Computed values

[r2SCAN+rVV10] Nb3N2 (P6322): ΔEf = -1.17 eV atom⁻¹
[DFT-r2SCAN] Mo2 Ni3 P1 (R-3m, #166): ΔEf = -0.32 eV atom⁻¹
[HSEsol] Ge2 O7 Tl2 (P21/c, #14): ΔEf = -1.27 eV atom⁻¹
[DFT-r2SCAN] TiO2 (I4/mmm): ΔEf = -3.28 eV atom⁻¹ [experimental value: TiO2 (phase not stated): formation enthalpy -944.7 kJ/mol (298 K)]
[DFT-r2SCAN] Ca2Pb2ZrTi3O12 (P4): ΔEf = -3.00 eV atom⁻¹
[r2SCAN+rVV10] Mo1 O12 Te3 (P-1, #2): ΔEf = -1.26 eV atom⁻¹
[DFT-r2SCAN] Be1 N4 Si2 Sr1 (P-62c, #190): ΔEf = -1.44 eV atom⁻¹
[r2SCAN+rVV10] C1 N1 Ta4 (P312, #149): ΔEf = -0.89 eV atom⁻¹
[DFT-r2SCAN] Ti4GeSi3 (P21/m): ΔEf = -0.75 eV atom⁻¹
[DFT-r2SCAN] olivine-type Cd2GeO4 (Pnma): ΔEf = -1.57 eV atom⁻¹
[DFT-r2SCAN] TaNbCH (P3m1, #156): ΔEf = -0.57 eV atom⁻¹
[DFT-PBEsol] Rh2 Ti2 Y1 (I4/mmm, #139): ΔEf = -0.62 eV atom⁻¹
[DFT-r2SCAN] Be3ZnGe4As8 (P-4): ΔEf = -0.23 eV atom⁻¹
[r2SCAN+rVV10] Ca1 Te8 Y6 (Fm-3m, #225): ΔEf = -1.66 eV atom⁻¹
[DFT-r2SCAN] Be1 Ge2 Hf3 Ti3 (P-62m, #189): ΔEf = -0.54 eV atom⁻¹
[DFT-r2SCAN] Cs1 Ge9 K2 Na1 (I4mm, #107): ΔEf = -0.12 eV atom⁻¹